Calculated properties

r2SCAN gives Al substituting for Mo in a sheet of MoTe2 (1 in 12) a total spin magnetic moment of the cell of 3 μB and a highest spin magnetic moment among all atomic sites of 0.491 μB.

PBEsol gives Bi_Te in MgTe (magnesium telluride) in Imm2 (biaxial ε∥ = +0.5% on (110), doping level 1/16) a total spin magnetic moment of the cell of 0.998 μB and a highest spin magnetic moment among all atomic sites of 0.258 μB.

PBEsol gives Co_Ag in AgAlO2 (silver aluminum oxide) in Pna21 (1 of 8 replaced) (remark: doubtful: the moment doesn't fit the electron count, so bands are partly filled on this k-mesh) a total spin magnetic moment of the cell of 2.815 μB and a highest spin magnetic moment among all atomic sites of 2.334 μB.

r2SCAN+rVV10 gives Sn_Nb in wolframite-type NbScO4 in P2/c (1 of 8 replaced) a total spin magnetic moment of the cell of 1 μB and a highest spin magnetic moment among all atomic sites of 0.265 μB.

r2SCAN predicts that Sb_Cr in L12 Pt3Cr (1 of 8 replaced) (remark: doubtful) has a total spin magnetic moment of the cell of 22.36 μB.

PBEsol predicts that Ga_Fe⁰ in intermetallic Y3Fe4Ga4 in I-42m (33-atom supercell) (remark: doubtful) has a total spin magnetic moment of the cell of 10.29 μB.

r2SCAN+D3(BJ)-ATM predicts that Nb substituting for Hf (4-fold site) in HfZrS3Te in P2/m (1 in 4) (remark: doubtful) has a total spin magnetic moment of the cell of 0.250 μB and a highest spin magnetic moment among all atomic sites of 0.223 μB.

r2SCAN+rVV10 predicts that Re_Mn in Ruddlesden–Popper Mn2Ca3O7 in Cmc21 (1 of 8 replaced) (remark: not the ground state; doubtful: the moment doesn't fit the electron count, so bands are partly filled on this k-mesh) has a total spin magnetic moment of the cell of 23.78 μB and a highest spin magnetic moment among all atomic sites of 2.903 μB.

r2SCAN gives Ir_Zn in wurtzstannite ZnCu2GeS4 (1 of 4 replaced) a total spin magnetic moment of the cell of 1 μB and a highest spin magnetic moment among all atomic sites of 0.459 μB.

AM05 predicts that Ga_As⁰ (site 1 of 6) in GaIn6PAs6 in R3m (42-atom supercell) (remark: doubtful) has a total spin magnetic moment of the cell of 0.272 μB and a highest spin magnetic moment among all atomic sites of 0.044 μB.

r2SCAN gives Mn_Zn in ZnO (zinc oxide) in F-43m (1 of 27 replaced) a total spin magnetic moment of the cell of 5 μB and a highest spin magnetic moment among all atomic sites of 4.151 μB.

PBEsol predicts that Hf substituting for V in VAl2B2O7 in R32 (1 in 4) has a total spin magnetic moment of the cell of 10.93 μB and a highest spin magnetic moment among all atomic sites of 2.391 μB.

OFR2 predicts that Sn_Ga⁰ in intermetallic Fe3GaSn2 in P6/mmm (36-atom supercell) (remark: doubtful) has a total spin magnetic moment of the cell of 0.458 μB and a highest spin magnetic moment among all atomic sites of 2.106 μB.

r2SCAN gives Sb_Si (site 1 of 2) in Y2Si2O7 in P21/m (1 of 8 replaced) a total spin magnetic moment of the cell of 1 μB and a highest spin magnetic moment among all atomic sites of 0.178 μB.

r2SCAN+rVV10 predicts that Ru_Ge in GeS2 in P42/nmc (1 of 8 replaced) has a total spin magnetic moment of the cell of 2 μB and a highest spin magnetic moment among all atomic sites of 0.952 μB.

PBEsol predicts that V_Fr⁰ in FrAgS (francium silver sulfide) in Cmcm (24-atom supercell) (remark: doubtful: the moment doesn't fit the electron count, so bands are partly filled on this k-mesh) has a total spin magnetic moment of the cell of 0.764 μB and a highest spin magnetic moment among all atomic sites of 0.065 μB.

HSE06 predicts that Bi_Co⁰ in BiCoO3 (bismuth cobalt oxide) in Pnma (40-atom supercell) has a total spin magnetic moment of the cell of 0.000 μB and a highest spin magnetic moment among all atomic sites of 0.029 μB.

r2SCAN+rVV10 predicts that As substituting for O in cubic SrTiO3 in Pm-3m (1 in 24) has a total spin magnetic moment of the cell of 1 μB and a highest spin magnetic moment among all atomic sites of 0.337 μB.

r2SCAN gives V_Al⁰ (next to 1 As and 3 P) in AlGa2P2As in P3m1 (36-atom supercell) (remark: doubtful: the moment doesn't fit the electron count, so bands are partly filled on this k-mesh) a total spin magnetic moment of the cell of 2.121 μB and a highest spin magnetic moment among all atomic sites of 0.274 μB.

r2SCAN+D3(BJ) gives a neutral Y-on-Cu antisite in YCuF6 in R-3 (32-atom cell) a total spin magnetic moment of the cell of 6 μB and a highest spin magnetic moment among all atomic sites of 1.264 μB.

EV93 predicts that Mo_Mg in akimotoite (MgSiO3) in R-3 (1 of 8 replaced) has a total spin magnetic moment of the cell of 2 μB and a highest spin magnetic moment among all atomic sites of 1.654 μB.

r2SCAN+rVV10 predicts that Ge substituting for Sb in Cs4Au2AsSb in Amm2 (1 in 4) has a total spin magnetic moment of the cell of 1 μB and a highest spin magnetic moment among all atomic sites of 0.227 μB.

PBEsol predicts that Co_Zn in Ca3ZnMnO6 (calcium zinc manganese oxide) in R-3c (1 of 4 replaced) (remark: not the ground state) has a total spin magnetic moment of the cell of 15 μB and a highest spin magnetic moment among all atomic sites of 2.579 μB.

r2SCAN+rVV10 gives Mn_Al in chalcopyrite AlCuSe2 (1 of 8 replaced) a total spin magnetic moment of the cell of 4.015 μB and a highest spin magnetic moment among all atomic sites of 4.220 μB.

mTASK gives V_Cl⁰ in BaPbCl4 (barium lead chloride) in P4/mmm (24-atom supercell) a total spin magnetic moment of the cell of 1.013 μB and a highest spin magnetic moment among all atomic sites of 0.134 μB.

r2SCAN+D3(BJ)-ATM gives Se substituting for As in KLi2As in R-3m (1 in 16) (remark: doubtful) a total spin magnetic moment of the cell of 0.000 μB and a highest spin magnetic moment among all atomic sites of 0.000 μB.

r2SCAN+D3(BJ) gives V_Zn⁰ (next to 4 Te) in Zn4Cd4S5Te3 in P3m1 (48-atom supercell) (remark: doubtful) a total spin magnetic moment of the cell of 0.367 μB and a highest spin magnetic moment among all atomic sites of 0.052 μB.

r2SCAN+rVV10 gives Mn_Cd (site 3 of 4) in Cd4Hg3Te7 (cadmium mercury telluride) in R3m (1 of 12 replaced) a total spin magnetic moment of the cell of 5 μB and a highest spin magnetic moment among all atomic sites of 4.547 μB.

PBEsol gives Lu_Sr in B1 SrO (1 of 16 replaced) (remark: doubtful: the moment doesn't fit the electron count, so bands are partly filled on this k-mesh) a total spin magnetic moment of the cell of 0.777 μB and a highest spin magnetic moment among all atomic sites of 0.028 μB.

PBEsol predicts that a neutral O interstitial in VAl4O7 in Cmcm (24-atom cell) has a total spin magnetic moment of the cell of 4 μB and a highest spin magnetic moment among all atomic sites of 1.835 μB.

r2SCAN gives a vanadium-on-zinc substitution (site 2 of 4) in Cd3HgZn4Te8 (cadmium mercury zinc telluride) in R3m (1 of 12 replaced) a total spin magnetic moment of the cell of 3 μB and a highest spin magnetic moment among all atomic sites of 2.636 μB.

LDA predicts that Na_Bi (site 2 of 2) in SrBi2O4 (strontium bismuth oxide) in C2/m (1 of 8 replaced) (remark: doubtful: the moment doesn't fit the electron count, so bands are partly filled on this k-mesh) has a total spin magnetic moment of the cell of 1.333 μB and a highest spin magnetic moment among all atomic sites of 0.793 μB.